DFT results

Within GGA-PBEsol, CoNiW2As4 in P-3m1 is found to have an elastic constant C33 of 335.0 GPa, an elastic constant C44 of 148.1 GPa, a Voigt-Reuss-Hill Poisson ratio ν_VRH of 0.274, a polycrystalline longitudinal sound velocity of 5.462 km s⁻¹, a S-wave velocity of the polycrystalline material of 3.049 km s⁻¹ and a Debye temperature (elastic) of 412.2 K.
tetragonal Zr4PdLi in P4/mmm was studied in HSE, where its elastic constant C33 equals 67.80 GPa, its elastic constant C44 equals 54.84 GPa, its Voigt-Reuss-Hill Poisson ratio ν_VRH equals 0.287, its polycrystalline longitudinal sound velocity equals 4.336 km s⁻¹, its S-wave velocity of the polycrystalline material equals 2.370 km s⁻¹ and its Debye temperature (elastic) equals 286.7 K.
Within GGA-PBEsol, tetragonal Hg5S4Se in I4/mmm is found to have an elastic constant C33 of 102.8 GPa, an elastic constant C44 of 22.34 GPa, a Voigt-Reuss-Hill Poisson ratio ν_VRH of 0.368, a polycrystalline longitudinal sound velocity of 3.358 km s⁻¹, a S-wave velocity of the polycrystalline material of 1.533 km s⁻¹ and a Debye temperature (elastic) of 186.6 K.
Within GGA-PBEsol, tetragonal Ti4TaW3Al2 in P4mm is found to have an elastic constant C33 of 240.6 GPa, an elastic constant C44 of 62.79 GPa, a Voigt-Reuss-Hill Poisson ratio ν_VRH of 0.324, a polycrystalline longitudinal sound velocity of 5.007 km s⁻¹, a S-wave velocity of the polycrystalline material of 2.557 km s⁻¹ and a Debye temperature (elastic) of 339.1 K.
Nb2Pt in I4/mcm was studied in HSE12, where its elastic constant C33 equals 478.0 GPa, its elastic constant C44 equals 115.8 GPa, its Voigt-Reuss-Hill Poisson ratio ν_VRH equals 0.299, its polycrystalline longitudinal sound velocity equals 5.654 km s⁻¹, its S-wave velocity of the polycrystalline material equals 3.028 km s⁻¹ and its Debye temperature (elastic) equals 388.1 K.
Within LDA+U, rhombohedral Sc2ZnHfO6 in R3 is found to have an elastic constant C33 of 254.0 GPa, an elastic constant C44 of 66.39 GPa, a Voigt-Reuss-Hill Poisson ratio ν_VRH of 0.334, a polycrystalline longitudinal sound velocity of 6.700 km s⁻¹, a S-wave velocity of the polycrystalline material of 3.344 km s⁻¹ and a Debye temperature (elastic) of 499.2 K.
tetragonal W8Pd in I4/mmm was studied in r²SCAN, where its elastic constant C33 equals 467.2 GPa, its elastic constant C44 equals 106.3 GPa, its Voigt-Reuss-Hill Poisson ratio ν_VRH equals 0.345, its polycrystalline longitudinal sound velocity equals 4.856 km s⁻¹, its S-wave velocity of the polycrystalline material equals 2.363 km s⁻¹ and its Debye temperature (elastic) equals 314.4 K.
Within GGA-PBEsol, In2CO in I-42d is found to have an elastic constant C33 of 166.3 GPa, an elastic constant C44 of 62.72 GPa and a Voigt-Reuss-Hill Poisson ratio ν_VRH of 0.341.
Within HSE, rhombohedral CaAg4Sb2 in R-3m is found to have an elastic constant C33 of 76.76 GPa, an elastic constant C44 of 11.96 GPa, a Voigt-Reuss-Hill Poisson ratio ν_VRH of 0.354, a polycrystalline longitudinal sound velocity of 3.244 km s⁻¹, a S-wave velocity of the polycrystalline material of 1.542 km s⁻¹ and a Debye temperature (elastic) of 182.6 K.
Within GGA-PBEsol, tetragonal Ta2Mo3IrAl2 in P4mm is found to have an elastic constant C33 of 348.1 GPa, an elastic constant C44 of 74.92 GPa, a Voigt-Reuss-Hill Poisson ratio ν_VRH of 0.359, a polycrystalline longitudinal sound velocity of 5.134 km s⁻¹, a S-wave velocity of the polycrystalline material of 2.406 km s⁻¹ and a Debye temperature (elastic) of 323.1 K.
Within rVV10, trigonal Sn2Sb2Te5 in P-3m1 is found to have an elastic constant C33 of 49.18 GPa, an elastic constant C44 of 32.25 GPa and a Voigt-Reuss-Hill Poisson ratio ν_VRH of 0.243.
hexagonal MgPd2Cd3 in P6/mmm was studied in HSEsol, where its elastic constant C33 equals 190.6 GPa, its elastic constant C44 equals 36.68 GPa, its Voigt-Reuss-Hill Poisson ratio ν_VRH equals 0.355, its polycrystalline longitudinal sound velocity equals 3.951 km s⁻¹, its S-wave velocity of the polycrystalline material equals 1.871 km s⁻¹ and its Debye temperature (elastic) equals 232.2 K.